{"compound": "ScNaS2", "space_group": "R-3m", "method": "PET-OMAD-S (machine-learned potential)", "heat of formation [eV atom⁻¹]": -1.5}
{"compound": "Mn2SnS4", "space_group": "Cmmm", "system": "+2.25% shear strain between [010] and [100]", "method": "OFR2", "largest local magnetic moment (spin contribution) [Bohr magnetons]": 4.290}
{"compound": "Zr2TaC3", "space_group": "P-3m1", "method": "DFT (LDA)", "volume per atom [Å^3/atom]": 12}
{"compound": "AgCuIn2S4", "space_group": "I-42m", "method": "DFT-PBEsol", "volume per atom [Å^3/atom]": 22}